YZr2 (Cmcm)
functional: r²SCAN
unscreened plasma energy of free electrons: 2.89 eV
least unscreened plasma energy over polarisations: 2.52 eV
lowest plasmon: 7.32 eV
plasmonic quality −ε1/ε2 at 633 nm: 0.08
sunlight absorbed by an opaque piece: 40 %
daylight through a 10 nm film: 19 %

TlInAl₂Br₈ (R-3)
functional: r2SCAN shifted to the HSE06 gap + SOC
refractive index at 589 nm (across c): 1.97
refractive index at 589 nm (along c): 1.99

Zr₄As₃ (I-43d)
functional: r²SCAN
states at the Fermi level: 0.62 per eV per atom

LaPdGa (Pnma)
functional: r²SCAN
volume: 21.7 Å³ per atom

KCe(SO₄)₂·H₂O (P2₁/c)
functional: r2SCAN+U
energy of formation: -2.12 eV per atom

Zn₂In (P6₃/mmc)
functional: r²SCAN
states at the Fermi level: 0.32 per eV per atom

Y₂PdTe₃ (Pnma)
functional: r2SCAN+rVV10 shifted to the HSE06 gap
theoretical onset above band gap: 0.24 eV
onset of direct absorption at 10 per μm: 1.43 eV
direct absorption at 589 nm: 23 per μm
efficiency of an ideal solar cell 0.5 μm thick by direct absorption: 18.3 %

BaCa2Au4 (Immm)
functional: r²SCAN
resistivity times mean free path along worst axis: 29.7 ×10⁻¹⁶ Ω m²